With r2SCAN+rVV10, we obtain for ClF3 adsorbate on Si(111) with a complete Si–CH3 termination layer (coverage 0.87 per nm², reacted: split into FCl (unbound), CH3F (with CH3 from the surface, unbound) and F (on Si), 2 Cl-F bonds opened) a shortest bond from adsorbate F to surface Si of 1.65 Å and a shortest bond from adsorbate F to surface C of 1.41 Å.